Sc2MgSeS2Te (space group #1) by mBJ => calculated smallest direct gap 2.321 eV
WMo2Ru5 (space group Fmm2) by PET-OMAD-S (machine-learned potential) => atomic volume 14.1 Å³ per atom
half-Heusler TiPtGe (space group F-43m), +1% uniaxial strain along [001] by WC => atomic volume 17.5 Å³ per atom
LuK3BrCl5 (space group #1) by HISS => lowest optical phonon frequency at Γ (imaginary shown as negative) 38.38 cm-1
TaMo4 (space group I4/m), +3.6% biaxial strain in the (001) plane, other dimensions held by HSE06 hybrid DFT => near-Fermi-level density of states (DOS, window half-width ≈ 0.2 eV) 0.402 states/eV per atom, energy relative to the unstrained structure 77.97 meV per atom, average in-plane stress (tensile positive) 20.07 GPa
CuRu3Y2 (space group #166) by MACE-MPA-0 (machine-learned potential) => B0 143 GPa
GaBiAg2Se4 (space group #82) by r2SCAN meta-GGA => lattice parameter a 6.126 angstrom, unit-cell edge length c 12.07 angstrom, crystallographic density Dx 5.943 g/cm³, average nearest-neighbor distance ⟨dNN⟩ 2.536 angstrom
Al3PdTi2 (space group #166) by HSE06 hybrid DFT => lowest optical phonon frequency at Γ (imaginary shown as negative) 112.3 cm-1
Zn2HgMg2Se5 (space group #160) by DFT (PBEsol) => Debye temperature (elastic) 211.8 K
Ru2CaC2 (space group #70) by optB88-vdW => near-Fermi-level density of states (DOS, window half-width ≈ 0.2 eV) 0.210 states/eV per atom
Ga2ZnTe2Se2 (space group #5) by N12 => atomic volume 27.2 Å³ per atom
HfCo2Si2 (space group #139), under biaxial strain of +3% in the (100) plane by HSE06 hybrid DFT => atomic volume 13.5 Å³ per atom